{"formula": "monoclinic HfO2", "sg": "P21/c", "case": "Sr on Hf's site next to W on Hf's site, charge +1, spin 1/2, about C1 symmetry, nucleus: Sr with 7 O at 2.33 to 2.47 Å, part of the defect, 2.37 Å from the atom with the most spin", "xc": "DD-PBE0 on HSE06 geometries", "remark": "this charge is never the stable one", "quadrupole coupling eQVzz/h of ⁸⁷Sr [MHz]": -68.5, "net spin on the atom (in its Voronoi cell) [electrons]": 0.017}